Calculated properties

| Formula | Space group | Case | Functional | Remark | Result |
|---|---|---|---|---|---|
| Bi2ZnTiO6 | R3 | - | r²SCAN | - | E_form -1.96 eV atom⁻¹ |
| LiCu2NbS4 | P-42m | - | r²SCAN | - | E_form -0.92 eV atom⁻¹ |
| LuTcMn2B2 | Cmmm | - | r²SCAN | - | D_calc 8.78 g/cm³; decomposition energy ΔEd (compound minus competing phases) 90 meV/atom; atomization energy per atom 5.27 eV atom⁻¹; density of states at the Fermi energy 0.40 per eV per atom |
| MnNiGe | F-43m | - | r²SCAN | - | E_form -0.25 eV atom⁻¹ |
| PrPd5Cu2 | I4/mmm | - | PBEsol | 4f moments left out | net magnetization 0.00 μB/atom |
| SrAuSi | P-6m2 | - | BEEF-vdW | - | calculated VBM–CBM gap 0.00 eV |
| CsYMgTe3 | Cmcm | element: Cs | PBEsol, harmonic | - | minimum PBEsol ω_opt at Γ (< 0 if imaginary) 27 cm^-1; ω_max(Γ) (PBEsol, no NAC) 282 cm^-1; lowest phonon frequency at cell-doubling q-points (PBEsol, negative if imaginary) 15 cm^-1; most negative imaginary-mode wavenumber calculated with the PBEsol functional (0 if none) 0 cm^-1; PBEsol highest phonon frequency ω_max 288 cm^-1; ⟨ωph⟩ from PBEsol 112 cm^-1 |
| PbBr2 | P-3m1 | - | rev-vdW-DF2 | - | net magnetization 0.00 μB/atom |